At the r²SCAN with semicore states level, an O atom (bonded to 2 In, 1 Ga and 1 Zn at 1.85 to 2.25 Å) in amorphous InGaZnO_x (In/Ga/Zn molar ratio 3/1/1) (non-defective cell, melt-quench realization 2) (remark: such values missed their lab check; a learned potential made the glass) shows a C_Q(¹⁷O) of 3.07 MHz.

According to HSE06 on r²SCAN geometries, an O atom (bonded to 4 Zn at 1.90 to 2.06 Å) in amorphous Ga-Zn-O with Ga:Zn = 1:5 (non-defective cell, melt-quench realization 1) (remark: such values missed their lab check; a learned potential made the glass; the sign means little, as η is near 1) has a C_Q(¹⁷O) of 0.51 MHz.

At the r²SCAN with semicore states level, an O atom (bonded to 4 In and 1 Zn at 2.04 to 2.53 Å) in amorphous In-Zn-O with In:Zn = 5:1 (non-defective cell, melt-quench realization 1) (remark: such values missed their lab check; a learned potential made the glass) shows a C_Q(¹⁷O) of 1.35 MHz.

At the LAK on r²SCAN geometries level, an O atom (bonded to 1 In, 1 Ga and 1 Zn; 2.80 Å from the defect) at an O vacancy holding two H (charge 0; as two H on metals; the missing O was bonded to 3 In and 1 Ga; nearest metals Ga at 1.7 Å, In at 2.1 Å, In at 2.3 Å, In at 2.6 Å and Zn at 3.4 Å) in amorphous InGaZnO₄ (a-InGaZnO₄) (remark: such values missed their lab check; a learned potential made the glass) shows a C_Q(¹⁷O) of 5.38 MHz.

At the HSE06 on r²SCAN geometries level, an O atom (bonded to 1 In and 2 Zn; 3.22 Å from the defect) at an O vacancy (charge 0; the missing O was bonded to 2 In and 1 Zn; nearest metals In at 1.7 Å, Zn at 2.0 Å, In at 2.2 Å, In at 3.1 Å and Zn at 3.8 Å) in amorphous In-Zn-O with In:Zn = 1:1 (remark: such values missed their lab check; a learned potential made the glass) shows a C_Q(¹⁷O) of 4.54 MHz.

According to HSE06 on r²SCAN geometries, an O atom (bonded to 1 Ga and 3 Zn; 3.92 Å from the defect) at interstitial H (charge +1; as a hydroxyl; nearest metals Zn at 2.3 Å, Zn at 2.3 Å, In at 2.6 Å, Ga at 2.8 Å and In at 3.0 Å) in amorphous In-Ga-Zn oxide (In:Ga:Zn = 2:1:1) (remark: such values missed their lab check; a learned potential made the glass) has a C_Q(¹⁷O) of -2.80 MHz.

At the HSE06 on r²SCAN geometries level, an O atom (bonded to 2 In and 2 Ga; 3.04 Å from the defect) at an O vacancy holding one H (charge +1; as H on metal; the missing O was bonded to 2 In and 1 Ga; nearest metals In at 2.0 Å, In at 2.1 Å, Ga at 2.8 Å, In at 3.1 Å and Ga at 3.2 Å) in amorphous In-Ga-O with In:Ga = 2:1 (remark: such values missed their lab check; a learned potential made the glass; includes a lasting rearrangement of the glass) shows a C_Q(¹⁷O) of 4.71 MHz.

According to r²SCAN, an O atom (bonded to 2 In and 1 Zn; 3.17 Å from the defect) at interstitial H (charge -1; as H on metal; nearest metals In at 1.8 Å, In at 2.1 Å, Ga at 2.9 Å, In at 3.6 Å and In at 3.7 Å) in amorphous In-Ga-Zn oxide (In:Ga:Zn = 10:1:1) (remark: such values missed their lab check; a learned potential made the glass; usually not the lowest form at this charge) has a C_Q(¹⁷O) of 4.39 MHz and an EFG asymmetry parameter η of 0.88.

According to LAK on r²SCAN geometries, an O atom (bonded to 2 Ga and 1 Zn; 1.88 Å from the defect) at an O vacancy holding two H (charge +2; as one H on metal and a hydroxyl; the missing O was bonded to 2 Ga and 1 Zn; nearest metals Ga at 1.7 Å, Ga at 2.1 Å, Zn at 2.2 Å, Zn at 3.3 Å and Zn at 3.5 Å) in amorphous Ga-Zn oxide (Ga:Zn = 1:1) (remark: such values missed their lab check; a learned potential made the glass) has a C_Q(¹⁷O) of 3.71 MHz.

According to LAK on r²SCAN geometries, an O atom (bonded to 1 In and 3 Zn; 3.26 Å from the defect) at an O vacancy holding two H (charge 0; as two H on metals; the missing O was bonded to 2 In and 2 Zn; nearest metals Zn at 1.9 Å, In at 2.1 Å, In at 2.2 Å, Zn at 3.0 Å and Zn at 3.3 Å) in amorphous In-Zn oxide (In:Zn = 1:2) (remark: such values missed their lab check; a learned potential made the glass) has a C_Q(¹⁷O) of 1.76 MHz.

According to HSE06 on r²SCAN geometries, an O atom (bonded to 1 In, 1 Ga and 1 Zn; 2.25 Å from the defect) at an O vacancy holding two H (charge +2; as one H on metal and a hydroxyl; the missing O was bonded to 1 Ga and 3 Zn; nearest metals Ga at 1.8 Å, Zn at 2.1 Å, Zn at 2.3 Å, Zn at 2.8 Å and Zn at 3.3 Å) in amorphous In-Ga-Zn oxide (In:Ga:Zn = 1:3:6) (remark: such values missed their lab check; a learned potential made the glass; the structure isn't a minimum in HSE06) has a C_Q(¹⁷O) of 4.19 MHz.

At the r²SCAN level, an O atom (bonded to 1 Ga and 2 Zn at 1.83 to 1.98 Å) in amorphous In-Ga-Zn oxide (In:Ga:Zn = 5:1:6) (defect-free, quenched sample 1) (remark: such values missed their lab check; a learned potential made the glass) shows a C_Q(¹⁷O) of -4.15 MHz and an EFG asymmetry parameter η of 0.78.

At the HSE06 on r²SCAN geometries level, an O atom (bonded to 2 In and 2 Ga; 3.64 Å from the defect) at an O vacancy (charge +2; the missing O was bonded to 3 In and 1 Zn; nearest metals In at 2.4 Å, In at 2.4 Å, In at 2.5 Å, Zn at 2.5 Å and Zn at 3.2 Å) in amorphous InGaZnO_x (In/Ga/Zn molar ratio 4/1/1) (remark: such values missed their lab check; a learned potential made the glass) shows a C_Q(¹⁷O) of 3.70 MHz.

According to HSE06 on r²SCAN geometries, an O atom (bonded to 4 In; 3.11 Å from the defect) at an O vacancy holding one H (charge -1; as H on metal; the missing O was bonded to 3 In; nearest metals In at 2.1 Å, In at 2.4 Å, In at 2.5 Å, In at 3.2 Å and In at 3.6 Å) in amorphous In₂O₃ (a-In₂O₃) (remark: such values missed their lab check; a learned potential made the glass; it may ionize in a larger cell; metals trap two of the electrons, and in HSE06 such forms are almost never as stable as charge +1; includes a lasting rearrangement of the glass; the sign means little, as η is near 1) has a C_Q(¹⁷O) of 1.69 MHz.

According to LAK on r²SCAN geometries, an O atom (bonded to 2 In and 1 Ga; 3.48 Å from the defect) at an O vacancy (charge +2; the missing O was bonded to 2 In and 1 Ga; nearest metals In at 2.4 Å, In at 2.5 Å, Ga at 3.0 Å, In at 3.2 Å and Ga at 3.4 Å) in amorphous In-Ga-O with In:Ga = 3:1 (remark: such values missed their lab check; a learned potential made the glass) has a C_Q(¹⁷O) of 5.35 MHz.

According to r²SCAN, an O atom (neighbours Zn at 2.00 Å (which has 4 O), In at 2.17 Å (6 O), In at 2.17 Å (5 O), In at 2.20 Å (5 O); 2.75 Å from the defect) at an O vacancy (charge +2; the missing O was bonded to 3 In and 1 Zn; nearest metals In at 2.3 Å, In at 2.3 Å, Zn at 2.6 Å, In at 2.6 Å and In at 3.7 Å) in amorphous InGaZnO_x (In/Ga/Zn molar ratio 5/1/3) (remark: such values missed their lab check; a learned potential made the glass) has a C_Q(¹⁷O) of -1.84 MHz and an EFG asymmetry parameter η of 0.48.

According to r²SCAN with semicore states, an O atom (bonded to 3 In and 2 Zn at 2.04 to 2.56 Å) in amorphous In-Zn oxide (In:Zn = 1:3) (defect-free, quenched sample 4) (remark: such values missed their lab check; a learned potential made the glass) has a C_Q(¹⁷O) of 1.07 MHz.

At the r²SCAN level, an O atom (of a hydroxyl; neighbours Zn at 1.99 Å (which has 5 O), In at 2.21 Å (6 O), In at 2.45 Å (6 O); H at 0.967 Å; 0.97 Å from the defect) at interstitial H (charge +1; as a hydroxyl; nearest metals Zn at 2.5 Å, Ga at 2.5 Å, In at 2.6 Å, In at 2.8 Å and In at 2.9 Å) in amorphous InGaZnO_x (In/Ga/Zn molar ratio 3/1/2) (remark: such values missed their lab check; a learned potential made the glass) shows a C_Q(¹⁷O) of -6.60 MHz and an EFG asymmetry parameter η of 0.41.

According to LAK on r²SCAN geometries, an O atom (bonded to 1 In and 3 Zn; 3.30 Å from the defect) at interstitial H (charge +1; as a hydroxyl; nearest metals Zn at 2.4 Å, Ga at 2.5 Å, Zn at 2.7 Å, Zn at 2.7 Å and Zn at 2.7 Å) in amorphous InGaZnO_x (In/Ga/Zn molar ratio 1/1/4) (remark: such values missed their lab check; a learned potential made the glass; includes a lasting rearrangement of the glass) has a C_Q(¹⁷O) of 2.81 MHz.

According to r²SCAN, an O atom (bonded to 2 Ga and 1 Zn; 3.62 Å from the defect) at an O vacancy holding two H (charge +2; as one H on metal and a hydroxyl; the missing O was bonded to 2 Ga and 1 Zn; nearest metals Ga at 1.9 Å, Ga at 2.0 Å, Zn at 2.9 Å, Ga at 3.3 Å and Ga at 3.3 Å) in amorphous InGaZnO_x (In/Ga/Zn molar ratio 1/3/2) (remark: such values missed their lab check; a learned potential made the glass) has a C_Q(¹⁷O) of 5.91 MHz and an EFG asymmetry parameter η of 0.38.

According to HSE06 on r²SCAN geometries, an O atom (bonded to 2 In and 1 Ga; to 2 In and 2 Ga without the defect; 3.12 Å from the defect) at interstitial H (charge -1; as H on metal; nearest metals Ga at 1.7 Å, In at 2.0 Å, In at 2.7 Å, Ga at 3.0 Å and In at 3.6 Å) in amorphous In-Ga-O with In:Ga = 1:1 (remark: such values missed their lab check; a learned potential made the glass; usually not the lowest form at this charge) has a C_Q(¹⁷O) of 5.35 MHz.

According to LAK on r²SCAN geometries, an O atom (bonded to 2 In, 1 Ga and 1 Zn; 2.81 Å from the defect) at an O vacancy holding one H (charge -1; as H on metal; the missing O was bonded to 3 In; nearest metals In at 1.7 Å, In at 2.1 Å, In at 2.3 Å, Ga at 3.0 Å and Zn at 3.1 Å) in amorphous InGaZnO_x (In/Ga/Zn molar ratio 4/2/3) (remark: such values missed their lab check; a learned potential made the glass; it may ionize in a larger cell; metals trap two of the electrons, and in HSE06 such forms are almost never as stable as charge +1) has a C_Q(¹⁷O) of 2.56 MHz.

At the HSE06 on r²SCAN geometries level, an O atom (bonded to 1 In and 3 Zn; 3.24 Å from the defect) at an O vacancy (charge +2; the missing O was bonded to 1 Ga and 2 Zn; nearest metals Zn at 2.4 Å, Zn at 2.5 Å, Ga at 3.0 Å, Zn at 3.6 Å and Zn at 3.6 Å) in amorphous In-Ga-Zn oxide (In:Ga:Zn = 1:1:2) (remark: such values missed their lab check; a learned potential made the glass) shows a C_Q(¹⁷O) of 1.46 MHz.